We ran r2SCAN meta-GGA on BaGa₂GeS₆ in P1, No. 1 and found that its u_rms(Ge) along a at 298 K is 0.094 angstrom, its square root of the b-axis mean-square displacement of Ge at 298 K is 0.097 angstrom, its root-mean-square displacement of germanium along the c axis at 298 K is 0.103 angstrom, its u_rms(S) along a at 298 K is 0.113 angstrom, its square root of the b-axis mean-square displacement of S at 298 K is 0.110 angstrom and its root-mean-square displacement of sulfur along the c axis at 298 K is 0.110 angstrom. We ran r2SCAN meta-GGA on Ni₁₅PtAl₄ in P4/mmm, No. 123 and found that its electric field gradient Vzz at Pt is 1.90 ×10²¹ V/m² and its EFG asymmetry parameter η at the Pt site is 0.00. We ran r²SCAN + SOC on LaCo2Zn in Pmma and found that its magnetic anisotropy energy density is 0.51 MJ/m³, its magneto-crystalline anisotropy energy E_MCA is 0.11 meV per magnetic atom, its anisotropy field is 2.6 T, its magnetic hardness parameter √(K/(μ₀M_s²)) is 1.63 and its upper limit of the energy product is 48 kJ/m³. When SrAuScS₃ in P2₁/m, No. 11 is calculated with r2SCAN meta-GGA, the size of the Au NMR quadrupolar coupling CQ is 338 MHz and the highest-frequency Au NQR line is 172 MHz. We ran r2SCAN meta-GGA on the 197Au Mössbauer spectrum of HfAuZn in P63/mmc and found that its QS(Au) is -1.16 mm/s, its electric field gradient Vzz at Au is -10.9 ×10²¹ V/m² and its EFG asymmetry parameter η at the Au site is 0.01. When Ti₂AuO in Cmcm, No. 63 is calculated with r2SCAN meta-GGA, the electric field gradient Vzz at Au is 22.1 ×10²¹ V/m², the EFG asymmetry parameter η at the Au site is 0.28, the size of the Au NMR quadrupolar coupling CQ is 292 MHz and the highest-frequency Au NQR line is 148 MHz. When the cadmium self-interstitial in ordered Mg₀.₂₅Cd₀.₇₅Te in Amm2, No. 38 is calculated with r²SCAN+rVV10 with HSE06 band edges (remark: further charges may be stable), the transition level (2+/0) above Ev is 1.48 eV and the transition level (2+/0) below Ec is 0.43 eV. We ran r2SCAN meta-GGA on YAuSi in Immm and found that its electric field gradient Vzz at Au is 42.1 ×10²¹ V/m², its EFG asymmetry parameter η at the Au site is 0.00, its size of the Au NMR quadrupolar coupling CQ is 557 MHz and its highest-frequency Au NQR line is 278 MHz. When the 193Ir Mössbauer spectrum of ScRhIrSn in I4̄m2, No. 119 is calculated with r2SCAN meta-GGA, the QS(Ir) is 1.22 mm/s, the electric field gradient Vzz at Ir is 7.93 ×10²¹ V/m² and the EFG asymmetry parameter η at the Ir site is 0.00. We ran r²SCAN with HSE06 band edges on a lutetium-on-niobium antisite defect in scheelite LuNbO₄ in I4₁/a, No. 88 (in the growth environment that most promotes this defect) and found that its E_form at the VBM (q = +1) is 2.55 eV, its E_form at the VBM (q = -1) is 4.67 eV and its E_form at the VBM (q = -2) is 5.79 eV. When LuNb6Cl18 in R-3 is calculated with r²SCAN+rVV10, the formation energy per atom is -1.79 eV atom⁻¹. When ZnGeAsP in I2₁2₁2₁, No. 24 is calculated with r2SCAN meta-GGA, the Zn root mean square displacement (1D RMSD) at 0 K is 0.046 angstrom, the Ge root mean square displacement (1D RMSD) at 0 K is 0.040 angstrom, the As root mean square displacement (1D RMSD) at 0 K is 0.040 angstrom and the P root mean square displacement (1D RMSD) at 0 K is 0.048 angstrom.